monoclinic HfO₂, complex formed by indium incorporated on the hafnium sublattice and titanium incorporated on the hafnium sublattice, charge 0, spin 1/2, about C1 symmetry, nucleus: O with 1 Ti at 2.05 Å, 1 Hf at 2.21 Å and 1 In at 2.34 Å, with the most spin by PBEsol on HSE06 geometries (remark: a lower, rearranged state exists) → isotropic ¹⁷O HFCC -22.3 MHz, ¹⁷O anisotropic hfi parameter (A∥ − a)/2 -82.1 MHz, CQ(¹⁷O) -8.28 MHz, net spin within the atom's Voronoi cell 0.570 electrons